One B atom captured by the Si monovacancy in cubic CoSi [P2<sub>1</sub>3] (B adjacent to 7 Co and 6 Si, including the cost of creating the vacancy, B<sub>2</sub>H<sub>6</sub> as B source with H<sub>2</sub> as by-product, elemental reservoir for the removed Si) was studied in PBEsol on rescaled r²SCAN geometries (remark: not checked against measurements), where its solution energy without ZPE correction equals 1.79 eV and its energy of dissolution (r2SCAN ZPVE included) equals 1.41 eV.

an added Zn atom in a-Ta<sub>4</sub>N (geometry-optimized from the largest cavities, site average) was studied in r2SCAN meta-GGA (remark: not checked against measurements; a learned potential made the glass), where its insertion energy relative to bulk Zn equals -0.19 eV.

Within r²SCAN+rVV10, one Ar atom in amorphous Sc2O3 (at one cell's lowest site, centred 2.08 Å from the nearest atom of the undisturbed glass, closest contact Ar to O 2.66 Å) (remark: not checked against measurements; a learned potential made the glass; bonds of the glass change) is found to have a dissolution energy (referenced to the free gas, negative if favorable) of 1.11 eV and a zero-point vibrational energy (ZPVE) correction to the solution energy of 0.03 eV.

Within optB86b-vdW on r²SCAN geometries, Al at the Ni position in cubic Ni<sub>3</sub>Si [Pm-3m] (rich limits from the elemental reference phases or the onset of spontaneous vacancy formation, neglecting secondary compound phases) (remark: not checked against measurements) is found to have a solution energy of Al under Ni-rich conditions, relative to bulk Al of -0.45 eV and a solution energy of Al under Si-rich conditions, relative to bulk Al of -1.05 eV.

an extra Hf atom in amorphous Ta40W35Si25 (relaxed from the largest voids, mean over sites) was studied in r2SCAN meta-GGA (remark: not checked against measurements; a learned potential made the glass), where its insertion energy relative to bulk Hf equals 1.63 eV.

Interstitial Li in hexagonal AlTa<sub>2</sub>C [P6<sub>3</sub>/mmc] was studied in r2SCAN meta-GGA (remark: not checked against measurements), where its heat of solution of Li from bulk lithium equals 1.60 eV.

Within RPBE on r²SCAN geometries, La at the Ta position in hexagonal Ta<sub>5</sub>N<sub>6</sub> [P6<sub>3</sub>/mcm] (lowest-energy inequivalent site) (remark: not checked against measurements) is found to have a heat of solution of lanthanum (references: bulk La and bulk Ta) of 1.33 eV.

Cr at the Ru position in cubic RuSi [Pm-3m] (rich limits from the elemental reference phases or the onset of spontaneous vacancy formation, neglecting secondary compound phases) was studied in PBEsol on r²SCAN geometries (remark: not checked against measurements; may not be converged with the cell's size), where its solution energy of Cr under Ru-rich conditions, relative to bulk Cr equals 0.26 eV and its solution energy of Cr under Si-rich conditions, relative to bulk Cr equals -0.66 eV.

Pt at the P position in hexagonal MoP [P-6m2] was studied in r2SCAN meta-GGA (remark: not checked against measurements), where its heat of solution of platinum (references: bulk Pt and bulk P) equals 3.11 eV.

Interstitial Ti in tetragonal IrO<sub>2</sub> [P4<sub>2</sub>/mnm] was studied in PBEsol on r²SCAN geometries (remark: not checked against measurements), where its heat of solution of Ti from bulk titanium equals -1.51 eV.

an added Nb atom in a-TaN (geometry-optimized from the largest cavities, site average) was studied in PBEsol on r²SCAN geometries (remark: not checked against measurements; a learned potential made the glass; an estimate, as the glass settled further at some sites), where its insertion energy relative to bulk Nb equals -0.14 eV.

Within RPBE on r²SCAN geometries, Pd at the Pt position in cubic Al<sub>2</sub>Pt [Fm-3m] (remark: not checked against measurements) is found to have a heat of solution of palladium (references: bulk Pd and bulk Pt) of 0.86 eV.